DFT results

the gas-phase dissociative electron attachment e⁻ + Cu(vtms) → Cu⁻ + SiMe3(vinyl) (vtms: vinyltrimethylsilane) was studied in CCSD(T)//ωB97X-D3(BJ) (remark: not checked against measurements), where its thermochemical threshold energy at 0 K equals -0.70 eV.
Within B3LYP-D4/C-PCM, the second transition state in the aqueous cleavage of the Si-O bond of Si(CH3)3-OSiH3 (a cluster model of a low-k organosilicate) by OH⁻ with N(CH3)4⁺ (3 further explicit waters, etchant at 1 mol/L, its parts already together, associative path; at this point: Si-O breaks) is found to have a Si-O distance (bond to the leaving group) of 2.412 Å and a magnitude of the imaginary frequency of 108 cm-1.
fluorine substituting for oxygen in amorphous indium gallium zinc oxide (In:Ga:Zn = 1:3:6) was studied in HISS (remark: a learned potential made the glass; not checked against measurements), where its standard deviation over sites of the reaction energy of filling the O vacancy (from ½F2, charge 0 when empty and +1 when filled, Fermi level at the conduction band minimum) equals 0.39 eV and its standard deviation over sites of the reaction energy of filling the O vacancy (from ½F2, charge +2 when empty and +1 when filled, Fermi level at the conduction band minimum) equals 0.42 eV.
The initial uptake of bis(ethylcyclopentadienyl)ruthenium after the inhibitor butylamine (100 Pa; a layer with a one-molecule gap in each cell wherever it stays) on pristine Ru(0001) against a methylated amorphous SiO₂ model of SiOCH bearing 2.8 Si-CH₃ and 1.4 OH groups per nm² (precursor at 10 Pa) was studied in transition-state theory on optB88-vdW//r2SCAN+rVV10 (no better than guessing on published processes) (remark: r2SCAN+rVV10 missed its lab check on sticking probabilities; first steps on ideal surfaces, not a film's selectivity; one patch of a glass that a learned potential made; the slab may have a lower form; this approach missed its lab check on selectivity; uptake on Ru(0001) may be too high; uptake on SiOCH may be too high), where its log10 of the uptake rate on Ru(0001) over that on SiOCH (250 °C) equals 14.7 and its log10 of the uptake rate on Ru(0001) over that on SiOCH (350 °C) equals 12.4.
A chromium interstitial in alpha-tin(II) oxide was studied in HSE06 hybrid DFT (remark: a lower state may be missing; this method missed its lab check), where its highest stable charge equals 1 e and its lowest stable charge equals 0.00 e.
Within HSE06 on r2SCAN geometries, the metal atom (of those within 4 Å) whose 1s level changes most at interstitial H (charge +1) in a-InGaO (In:Ga = 1:5) (remark: such values missed their lab check; a learned potential made the glass; some sites include a lasting rearrangement of the glass) is found to have a size of the quadrupole coupling C_Q of ⁷¹Ga (mean over 7 sites where that is Ga) of 20.4 MHz, a size of the quadrupole coupling C_Q of ⁷¹Ga (lowest of 7 sites where that is Ga) of 15.6 MHz, a size of the quadrupole coupling C_Q of ⁷¹Ga (highest of 7 sites where that is Ga) of 25.6 MHz, a scatter (1σ) of the size of the quadrupole coupling C_Q of ⁷¹Ga (over 7 sites where that is Ga) of 3.6 MHz, a size of the quadrupole coupling C_Q of ⁷¹Ga (mean over the 4 sites where it's bonded to 4 O) of 20.5 MHz and a size of the quadrupole coupling C_Q of ⁷¹Ga (mean over the 3 sites where it's bonded to 5 O) of 20.3 MHz.
the reaction Mo(N(CH3)2)4* → Mo(N(CH3)2)3* + N(CH3)2* on Mo(111) was studied in RPBE//rev-vdW-DF2 (remark: the top lies below the separated reactants or products), where its activation barrier from the adsorbed reactant equals -0.04 eV and its energy of the transition state relative to the gas-phase reactant equals -0.45 eV.
Within r2SCAN+rVV10, the reaction SiCl2(g) + Cl* → SiCl3* (insertion in a surface bond) at a surface Si atom on Cl-terminated Si(001)-(2×1) under −3.0% in-plane strain (2.22 nm² cell) is found to have a zero-point correction to the activation barrier (from the adsorbed state) of 0.01 eV, a zero-point correction to the transition-state energy (relative to the separated reactants) of 0.02 eV, a zero-point correction to the adsorption energy before reaction of 0.01 eV and a zero-point correction to the reaction energy (from the separated reactants to the product) of 0.07 eV.
Within ωB97X-D3(BJ), an intermediate complex in the ligand exchange NbI₅ + Al(CH₃)₃ → Nb(CH₃)I₄ + Al(CH₃)₂I in the gas phase (singlet, with both the old and the new bonds) is found to have an entropy at 298 K and 1 bar relative to the separated reactants of -197.0 J/(mol K), a Nb-H distance (additional bond between the two reactants) of 2.27 Å, a Nb-H Mayer bond order (additional bond between the two reactants) of 0.14 and a total Hirshfeld charge on the first reactant's atoms of 0.12 e.
Within rev-vdW-DF2, Ni(cyclo[CCHCHCHCH])Cp adsorbed on Al/Ni-terminated NiAl(110) is found to have a net Bader charge on the adsorbate of -1.04 e, a work function change on adsorption (one adsorbate per 1.64 nm²) of -0.70 eV and a highest harmonic wavenumber of the adsorbate of 3151 cm-1.
Within GGA-PBEsol, P42/nmc ZrO₂ with 6.25 cation% Ge layered plane by plane into adjacent cation planes normal to the polar phase's c-axis (stress-free, Zr30Ge2O64 cell) (remark: the same calculation in r2SCAN+rVV10 missed its lab check) is found to have an energy relative to the polar Pca21 phase of -22.7 meV per formula unit.
Within PBEsol on HSE06 geometries, a titanium interstitial in 4H-carborundum (4H polytype, charge +1, spin 3/2, about C3v symmetry) is found to have a net spin on all the C atoms of 0.84 electrons, a net spin on all the Si atoms of 0.85 electrons and a net spin on all the Ti atoms of 1.31 electrons.
a pair of neutral He and Cs atoms in vacuum (lowest electronic state found, head-on collision, by centre-of-mass energy) was studied in scalar-relativistic PBE0 (remark: not checked against measurements), where its distance of closest approach (at 1 eV) equals 2.095 Å, its distance of closest approach (at 3 eV) equals 1.759 Å, its distance of closest approach (at 10 eV) equals 1.380 Å, its distance of closest approach (at 30 eV) equals 1.029 Å, its distance of closest approach (at 100 eV) equals 0.720 Å and its distance of closest approach (at 300 eV) equals 0.4878 Å.
Within r2SCAN ΔSCF on r2SCAN+rVV10 geometries, a surface O atom (bonded to H and 2 Zr; 0.1 Å above the adsorbate-free surface's top heavy atom) beside reacted HCOOH (split into CHO2 (on Zr) and H (on O)) on clean m-ZrO₂(-111) (coverage 0.75 per nm²) (remark: its lab check passed, but had no case like this; other products may be lower) is found to have a core-level O 1s binding energy (from the vacuum level of the adsorbate-free surface, calibrated to one measured line) of 536.72 eV, a core-level O 1s binding-energy shift (relative to the substrate's own line) of 1.58 eV, an initial-state part of the O 1s shift (relative to the substrate's own line) of 0.41 eV and a final-state (screening) part of the O 1s shift (relative to the substrate's own line) of 1.17 eV.
SiF₄/Cu₂O(111), clean surface (coverage 0.81 per nm², intact) was studied in r2SCAN+rVV10 (remark: distant slab atoms move, so it may depend on the cell's size; the surface is metastable, as it has a lower form), where its deformation energy of the surface equals 1.16 eV, its deformation energy of the adsorbate equals 3.42 eV, its interaction energy of the deformed adsorbate and surface equals -5.50 eV, its nonlocal dispersion term of the adsorption energy equals -0.29 eV, its zero-point energy change on adsorption equals 0.02 eV and its highest harmonic wavenumber of the adsorbate equals 984 cm-1.
A phosphorus interstitial in A-lanthanum sesquioxide (in the lowest form on its migration path) was studied in r2SCAN meta-GGA (remark: not checked against measurements), where its lowest principal value of the elastic dipole (positive if it expands the crystal) (charge -1, Fermi level at the valence band top) equals 18.2 eV, its middle principal value of the elastic dipole (positive if it expands the crystal) (charge -1, Fermi level at the valence band top) equals 26.0 eV and its highest principal value of the elastic dipole (positive if it expands the crystal) (charge -1, Fermi level at the valence band top) equals 26.0 eV.
Lithium on the gallium site in wurtzite gallium mononitride (P6₃mc, hexagonal) (net spin 3 μB at charge +1 and 2 μB at charge 0) was studied in r2SCAN meta-GGA (remark: the same atoms are lower as another defect; the spin is unsure; one charge would lose its carrier to a band; such values missed their lab check), where its effective phonon energy (charge +1, along the +1/0 configuration coordinate) equals 25 meV, its relaxation energy (charge 0, from the geometry of charge +1) equals 0.22 eV, its Huang Rhys factor (charge 0, from the geometry of charge +1) equals 3.6 and its effective phonon energy (charge 0, along the +1/0 configuration coordinate) equals 37 meV.
the aqueous cleavage of the Ge-N bond of Ge(OH)3-NH2 (a cluster model of the oxidised surface of a nitride of Ge) by F⁻ (3 further explicit waters, etchant at 1 mol/L, associative path) was studied in ωB97M-V/SMD//B3LYP-D4 (remark: this method missed its lab check), where its Gibbs energy of the reactant complex relative to the separated reactants (25 °C) equals 20.4 kJ/mol, its Gibbs energy of the first transition state relative to the separated reactants (Ge-F forms, 25 °C) equals 29.6 kJ/mol, its Gibbs energy of the first intermediate relative to the separated reactants (adduct, 25 °C) equals 12.5 kJ/mol, its Gibbs energy of the second transition state relative to the separated reactants (H transfer, 25 °C) equals 38.4 kJ/mol, its Gibbs energy of the second intermediate relative to the separated reactants (adduct, 25 °C) equals 29.9 kJ/mol and its Gibbs energy of the third transition state relative to the separated reactants (H transfer, 25 °C) equals 31.4 kJ/mol.
F on O's site in amorphous In-Zn oxide (In:Zn = 2:1) (at an O site originally bonded to In at 2.09 Å, In at 2.09 Å, In at 2.12 Å) was studied in HISS (remark: a learned potential made the glass; not checked against measurements; one site in one model), where its reaction energy of filling the O vacancy (negative if favourable) (from ½F2, charge 0 when empty and +1 when filled, Fermi level at the conduction band minimum) equals -4.54 eV and its reaction energy of filling the O vacancy (negative if favourable) (from ½F2, charge +2 when empty and +1 when filled, Fermi level at the conduction band minimum) equals -3.90 eV.
the unimolecular decomposition of PbF₃(g) to PbF₂(g) and F(g) was studied in r2SCAN-D4//ωB97X-D3(BJ) (remark: not checked against measurements), where its bond dissociation energy at 0 K equals 1.72 eV.
Within ωB97M-V//ωB97X-D3(BJ), the gas-phase dissociation MoO2ClBr⁻ → MoOClBr⁻ + O (remark: not checked against measurements; unsure, as CCSD(T) disagrees) is found to have a dissociation energy at 0 K of 6.32 eV.
Within RPBE, 4-atom W cluster on clean W₂N(001) in the tetragonal β-Mo₂N structure type (lowest form found, unreacted with the surface) (remark: the same calculation in r2SCAN+rVV10 missed its lab check; rests on an intact structure that is metastable against reacting with the surface; the surface is metastable, as it has a lower form) is found to have a binding energy per atom against isolated adatoms (positive if bound) of 0.74 eV, an energy to detach one atom as an isolated adatom of 1.23 eV, an energy per atom relative to the bulk metal of 1.75 eV, a binding energy per atom against free atoms (positive if bound) of 5.90 eV and an energy to split into adsorbed clusters of 2 and 2 atoms of 2.24 eV.
Si3N4 (P63/m) (β-Si3N4-type structure, in biaxial tension in (11-20), equal strains in the plane, free along its normal) was studied in r2SCAN meta-GGA (remark: past the peak, where the crystal may have given way; past the first instability in r2SCAN), where its volume change (at 21% biaxial strain) equals 21.4 %.
Within PBEsol on r2SCAN+rVV10 geometries, a freestanding (001) film of orthorhombic TiO₂ (brookite, space group Pbca) with a thickness of 6 cation layers (indexed on a 9.2 × 5.4 × 5.1 Å cell, with 2 × (O replaced by NH) on each face per 50 Å² cell) (remark: not checked against measurements; sensitive to the arrangement of H) is found to have a magnitude of the difference between its faces' vacuum levels of 0.01 eV.